1. gaseous InMe2Br, name: bromodimethylindium: ωB97X-D3(BJ) Hirshfeld charge on the In atom 0.61 e, Hirshfeld charge on each methyl ligand -0.15 e, Hirshfeld charge on the Br atom -0.30 e
2. Ge dangling bond backed by two Si and one Ge near the interface of SiO2 on relaxed Si0.5Ge0.5(001), 0.5 angstroms inside the Si0.5Ge0.5 from interface 2: TASK (remark: one site in one model; shallow levels aren't counted) stable charge across the gap of Si0.5Ge0.5 -1 e